{"formula": "tetragonal Y4CdPdAg2", "sg": "P4/mmm", "case": "(1,1) superlattice", "xc": "LDA (VWN)", "density of states within about 0.4 eV of the Fermi level [states/eV per atom]": 0.763}
{"formula": "monoclinic ordered Hf0.5Zr0.5O2", "sg": "P2_1", "case": "(4,4) superlattice", "xc": "DFT-HSE06", "calculated band gap [eV]": 5.26}
{"formula": "tetragonal Nb2NiRu", "sg": "P4/mmm", "case": "(1,1) superlattice", "xc": "RPA@r2SCAN", "formation energy [eV per atom]": -0.17}
{"formula": "tetragonal Co3Pt", "sg": "P4/mmm", "xc": "DFT-HSE06", "density of states within about 0.4 eV of the Fermi level [states/eV per atom]": 0.471, "spin polarisation near the Fermi level [%]": -56.80, "largest spin moment on one atom [μB]": 2.224}
{"formula": "orthorhombic ordered Hf0.5Zr0.5Ni2Si2", "sg": "Cmmm", "case": "(1,1) superlattice", "xc": "MACE-MPA-0 (machine-learned potential)", "bulk modulus [GPa]": 160}
{"formula": "orthorhombic MnCu5", "sg": "Amm2", "xc": "PBEsol+DMFT", "remark": "not the ground state", "largest lasting moment of a d shell in the paramagnet [μB]": 3.502, "largest instantaneous moment of a d shell [μB]": 3.644}
{"formula": "Nb2Ir3Ru3", "sg": "P-6m2", "case": "1 + 1 superlattice", "xc": "DFT-PBEsol", "density of states within about 0.4 eV of the Fermi level [states/eV per atom]": 0.990, "shear modulus (Hill average) [GPa]": 169.0, "Young's modulus (Hill average) [GPa]": 431.1, "highest zone-centre vibration of the computed cell [cm⁻¹]": 222.9, "Poisson's ratio (Hill average)": 0.275, "longitudinal speed of sound in a polycrystal [km/s]": 5.967}
{"formula": "ZrSeHI", "case": "2D sheet", "xc": "HSE06+D3", "lattice constant a [Å]": 3.671, "height between the outermost atoms [Å]": 3.799}
{"formula": "Ni2SnTe2", "case": "sheet, two layers, parallel, Te over Te", "xc": "DFT (LDA)", "work function [eV]": 5.04}
{"formula": "tetragonal IrIn2Sn2", "sg": "P4/nbm", "case": "(2,2) superlattice", "xc": "DFT-r2SCAN", "volume [Å³ per atom]": 24.0}
{"formula": "Tl2Ag2SeS", "sg": "P21/m", "case": "2 + 2 superlattice", "xc": "DFT-r2SCAN", "calculated band gap [eV]": 0.73}
{"formula": "cubic Laves phase HfCr2", "measured": "a = 7.14 Å (C15); HfCr2 (C14, P63/mmc): density = 10.2 g/cm³", "xc": "DFT-r2SCAN", "density [g/cm³]": 10.69, "mean distance to the nearest neighbour [Å]": 2.638, "lattice constant a [Å]": 7.054, "mean distance from Hf to its 16 nearest neighbours [Å]": 2.957}